Simulation summary

Compound & Case & Method & Remark & Result \\
\hline
gas-phase reaction WF6 + SiH3OSiOSiH3 → W(SiF(OSiH3)2)F5 & second reactant: a molecular model of a twofold Si, which is a silylene; surface modeled: silica & r²SCAN-D4//ωB97X-D3(BJ) & not checked against measurements & Δ$_{r}$H(298 K) -138.2 kJ/mol \\
(110) surface of silicon with every outermost atom terminated by a single fluorine atom & etch step (*Si)SiF3 + *Si-F → *Si-*Si + SiF4(g) (SiF4 leaving, with a neighbour's F; once the site has reacted with 2 F2), 1.25 nm² cell & HSE06-D3(BJ)//r²SCAN+rVV10 & not checked against measurements; may include the relief of strain in an etched pit & reaction energy (to the adsorbed products, before desorption) -1.15 eV \\
freestanding HfO$_{2}$ membrane with (001) faces and 6 cation layers, derived from the polar oIII polymorph (Pca2_1) & polar axis c, with 4 H2O taken up on each face per 26 Å² cell, faces named by its polarization as cut & PBEsol on r²SCAN+rVV10 geometries & the same calculation in r2SCAN+rVV10 missed its lab check; the film left that phase as it relaxed, and what it became depends on the search; rough, as the bare film leaves this phase & average adsorption energy E$_{ads}$ per H$_{2}$O molecule, referenced to the clean slab (negative if favourable) -1.061 eV \\
CH$_{3}$CHCH* → CH$_{2}$CHCH* + H* on Hf/N-terminated HfN(100) & - & RPBE//rev-vdW-DF2 & not checked against measurements; the program warned about an electronic state & Δ$_{r}$E for separately adsorbed species -0.04 eV \\